DFT results

optB88-vdW run on HfZr2TiN4 [Cmme] (remark: doubtful: it includes the strain energy of another functional's geometry) finished: ΔE vs. I4/mmm order = -6.523 meV atom⁻¹
r2SCAN run on C4 Nb1 Ta3 [P2/c, No. 13] (remark: doubtful: it includes the strain energy of another functional's geometry) finished: ΔE vs. I4/mmm order = -1.005 meV atom⁻¹
PBEsol run on Sc3AlN4 [Cmmm] finished: ΔE vs. I4/mmm order = -19.66 meV atom⁻¹
LDA run on Co1 Ni2 Si6 [Cmmm, No. 65] finished: ΔE vs. I4/mmm order = -2.443 meV atom⁻¹
r2SCAN run on ZnCd2F2Br4 [P4/mmm] finished: ΔE vs. I4/mmm order = -30.43 meV atom⁻¹
PBEsol run on Pb3 S1 Te2 [Cmcm, No. 63] finished: ΔE vs. I4/mmm order = -2.665 meV atom⁻¹
rev-vdW-DF2 run on C3 Hf2 Zr1 [Cmmm, No. 65] (remark: doubtful: it includes the strain energy of another functional's geometry) finished: ΔE vs. I4/mmm order = 0.498 meV atom⁻¹
PBEsol run on YSc2InN4 [Cmme] finished: ΔE vs. I4/mmm order = -24.50 meV atom⁻¹, harmonic average of the effective mass of holes over crystal directions = 0.354 m₀
PBEsol run on Fe1 Ni2 [Cmcm, No. 63] (remark: doubtful: it includes the strain energy of another functional's geometry) finished: ΔE vs. I4/mmm order = -14.13 meV atom⁻¹